Simulation summary

With RPBE-D3//r2SCAN+rVV10, we obtain for acetic acid adsorbed on Ge(111), with one H on each top Ge atom (0.80 intact molecules per nm²) (remark: not checked against measurements) a ΔE_ads (negative means binding) of -0.20 eV.
With r2SCAN+rVV10, we obtain for polar orthorhombic ZrO2 (space group 29) with cation-site Zn at 3.12% and compensating O vacancies on 1.56% of the O sublattice (Zr31ZnO63 SQS (one configuration), (001) film strained biaxially by +2%, collective polarization reversal with role reversal of polar and spacer layers) (remark: not checked against measurements; the path passes a structure below both polar states) a ΔEsw (switching barrier) of 17.9 meV per formula unit.
Calculations on an O atom (neighbours Ga at 1.94 Å (which has 4 O), Zn at 2.06 Å (4 O), In at 2.20 Å (5 O), In at 2.40 Å (5 O); 2.63 Å from the defect) at an O vacancy (charge +2; the missing O was bonded to 3 In; nearest metals In at 2.2 Å, In at 2.5 Å, In at 3.1 Å, Ga at 3.5 Å and In at 3.5 Å) in amorphous mixed oxide of indium, gallium and zinc in the atomic proportions 3:1:1 with HSE06 on r2SCAN geometries (remark: such values missed their lab check; a learned potential made the glass; the sign means little, as η is near 1) yield a C_Q(¹⁷O) of 3.71 MHz and a ηQ of 0.87.
Calculations on the reaction H(surface) + HCl(g) → Cl(surface) + H2(g) on 4H-SiC(0001):H (1 ML H on the top Si layer) after substitution of 12.2 H nm⁻² by Cl (0.98 nm² supercell) with HSE06//r2SCAN+rVV10 (remark: r2SCAN+rVV10 missed its lab check on metals; a rebuilt layer, which a real surface needn't reach; on the hexagonally stacked one of this polytype's two terraces) yield an average reaction energy from zero to this coverage of -0.21 eV and an average reaction energy from 9.2 per nm² to this coverage of 0.38 eV.
With r2SCAN+rVV10//rev-vdW-DF2, we obtain for the reaction Co(tmeda)* + O* → Co(CH3N(CH3)CH2CHN(CH3)CH3)* + OH* on Co(0001) (tmeda: tetramethylethylenediamine) (remark: the same calculation in rev-vdW-DF2 missed its lab check) an Ea relative to separately adsorbed reactants of 1.78 eV.
Calculations on Pd adatom on a freestanding 1T-phase SnSe2 monolayer with rev-vdW-DF2 (remark: the adatom has sunk in, nearly as a split interstitial; not checked against measurements) yield a binding energy of the free neutral atom to the sheet (positive if bound) of 3.76 eV.
Calculations on an O atom (bonded to 1 In, 1 Ga and 2 Zn at 1.90 to 2.28 Å) in amorphous mixed oxide of indium, gallium and zinc in the atomic proportions 5:1:6 (defect-free, melt-quenched sample 5) with LAK on r2SCAN geometries (remark: such values missed their lab check; a learned potential made the glass; the sign means little, as η is near 1) yield a C_Q(¹⁷O) of 1.79 MHz.
With ωB97M-V//ωB97X-D3(BJ), we obtain for the gas-phase protolysis Rh(C2H4)2Cp + CH3C(O)OH → Rh(CH3C(O)O)(C2H4)2 + CpH an Eckart tunneling coefficient of the highest-lying transition state at 100 °C of 5.1, an Eckart tunneling coefficient of the highest-lying transition state at 200 °C of 2.6, an Eckart tunneling coefficient of the highest-lying transition state at 300 °C of 1.9 and an Eckart tunneling coefficient of the highest-lying transition state at 400 °C of 1.6.
With r2SCAN, we obtain for a Zn atom (bonded to 3 O and 1 H; to 4 O without the defect; 1.72 Å from the defect) at an O vacancy holding two H (charge +2; as one H on metal and a hydroxyl; the missing O was bonded to 1 Ga and 3 Zn; nearest metals Ga at 1.6 Å, Zn at 2.1 Å, Zn at 2.1 Å, Zn at 2.6 Å and In at 3.4 Å) in amorphous mixed oxide of indium, gallium and zinc in the atomic proportions 1:3:6 (remark: not checked against measurements; a learned potential made the glass; without the cell's charged background, about 0.2 eV higher per unit of positive charge; with the core hole its sign may differ) an initial-state Zn 1s core-level binding energy shift relative to the Zn average in the defect-free film of 0.77 eV and an initial-state Zn 1s core-level binding energy shift relative to the same atom in the defect-free structure of 0.74 eV.
With r2SCAN, we obtain for P substituting for Co at the Σ3 (112)[1-10] symmetric tilt grain boundary in fluorite CoSi2 (most stable site, one solute atom per 1.04 nm²) a shortest P-Co distance from the solute of 2.23 angstrom, a shortest P-Si distance from the solute of 2.36 angstrom, a net Bader charge of the P solute of -1.51 e and an atomic volume of the P solute (Voronoi) of 12.2 Å^3.
With PBE0-D3(BJ)/SMD//B3LYP-D4, we obtain for Si–C bond breaking by F⁻ in aqueous solution for SiF3–CH2OH, a cluster model of an unexposed or plasma-treated low-k dielectric film (3 additional explicit water molecules, 1 M etchant, associative mechanism) (remark: this method missed its lab check; the change with temperature is unreliable) a lg(k/s⁻¹) per bond from Eyring theory at 80 °C and c(etchant) = 1 mol/L of -5.2.
With LAK on r2SCAN geometries, we obtain for an O atom (bonded to 1 Ga and 2 Zn; 3.36 Å from the defect) at an O vacancy holding one H (charge -1; as H on metal; the missing O was bonded to 4 Zn; nearest metals Zn at 1.6 Å, Zn at 1.8 Å, Zn at 1.8 Å, Zn at 2.5 Å and Zn at 3.4 Å) in a-GaZnO (Ga:Zn = 1:5) (remark: such values missed their lab check; a learned potential made the glass; metals trap two of the electrons, and in HSE06 such forms are almost never as stable as charge +1) a C_Q(¹⁷O) of 4.02 MHz.